Simulation summary

Task: estimate the DFT (LDA) result for the BeZnS$_2$(11$\bar{2}$0) surface in No. 8 (3.6 Å thin film).
Answer: E$_{vac}$ − E$_{CBM}$ 3.1 eV

Task: estimate the HSEsol result for BaCuBiSe3 in P21/m.
Answer: calculated min. direct gap 1.467 eV

Task: estimate the DFT (LDA) result for the Mn$_2$IrAl(110) surface in No. 216 (4.1 Å thin film).
Answer: work function Φ 4.2 eV

Task: estimate the PET-OMAD-S (machine-learned potential) result for the SnGe$_4$S$_4$Te(11$\bar{2}$0) surface in No. 160 (7.8 Å thin film).
Answer: γ$_{surf}$ 0.2 J m⁻²

In the lab, undoped ZnSe (wurtzite, P63mc) shows a band gap of 2.8 eV (0 K, direct).
Task: estimate the B1WC result for a substitutional Mo impurity at the Zn site (MoZn) in wurtzite zinc monoselenide in No. 186 (1-in-18 replacement) (remark: doubtful: a missing or small moment may come from starting with too little spin, or none).
Answer: calculated largest spacing between adjacent energy levels near the Fermi level 1.463 eV, calculated energy of the lowest unoccupied state relative to the highest occupied state 0.951 eV, total spin magnetic moment of the cell 0.000 μ_B and maximum local spin moment 0.001 μ_B

Task: estimate the DFT-PBEsol result for the (100) surface of RbLiZnO2 in C2/m (14.3 Å film).
Answer: calculated bandgap 1.7 eV

Task: estimate the DFT-HSE06 result for Na$_2$HgSnSe$_4$ in No. 121.
Answer: calculated bandgap 2.1 eV

Task: estimate the DFT-PBEsol result for a substitutional vanadium impurity at the Sr site in tetragonal strontium hafnium oxide in No. 140 (1-in-8 replacement) (remark: doubtful: the cell's symmetry or starting geometry may have kept it from a lower structure).
Answer: ΔE$_{sub}$ 5.4 eV

Q: What does DFT-PBEsol give for Bi substituting for Te in K3TeH in Pm-3m (1 in 8)?
A: The ΔE$_{sub}$ is 2.6 eV.

Q: What does DFT-PBEsol give for a substitutional Ge impurity at the Al site (GeAl) (5-fold site) in BaZnAl$_3$ in No. 107 (1-in-15 replacement)?
A: The ΔE$_{sub}$ is -0.6 eV.

Q: What does DFT-HSE06 give for NaC$_2$O$_2$ in No. 14?
A: The calculated largest spacing between adjacent energy levels near the Fermi level is 4.122 eV and the calculated energy of the lowest unoccupied state relative to the highest occupied state is 4.122 eV.

Task: estimate the LAK result for the (100) surface of Cs2BaI4 in C2/m (13.4 Å film).
Answer: E$_{vac}$ − E$_{CBM}$ 1.7 eV

Task: estimate the SevenNet-0 (machine-learned potential) result for ScZrS$_3$ in No. 188.
Answer: mean atomic volume 22 Å^3/atom

Q: What does DFT-HSE06 give for sodium tetrachlorogallate in No. 19?
A: The calculated largest spacing between adjacent energy levels near the Fermi level is 5.929 eV and the calculated energy of the lowest unoccupied state relative to the highest occupied state is 5.929 eV.

Task: estimate the DFT-r2SCAN result for Ta$_3$NbAs$_4$Se$_4$ in No. 5.
Answer: average distance between Ta and its 9 nearest neighbours 2.746 angstrom and average distance between Nb and its 9 nearest neighbours 2.753 angstrom

Q: What does DFT-r2SCAN give for Ga$_4$AlP$_4$As in No. 119?
A: The mean atomic volume is 21 Å^3/atom.